DFT results

| compound | symmetry | case | functional | result |
|---|---|---|---|---|
| hexagonal ordered W0.5Mo0.5Se2 | P-6m2, no. 187 | under biaxial strain of +1.2% in the (0001) plane | r²SCAN+rVV10 | E_strained − E_unstrained 4.417 meV per atom; average of the two in-plane principal stresses (tension taken as positive) 2.762 GPa |
| rhombohedral ordered GaP0.6As0.4 | R3m, no. 160 | - | GFN1-xTB (tight binding) | c44 31.32 GPa; Poisson's ratio from the Hill-averaged bulk and shear moduli 0.267; estimated Vickers hardness (empirical correlation) 5.311 GPa; polycrystalline longitudinal sound velocity 5.098 km s⁻¹; polycrystalline shear wave velocity 2.873 km s⁻¹; θD from elastic constants 334.4 K |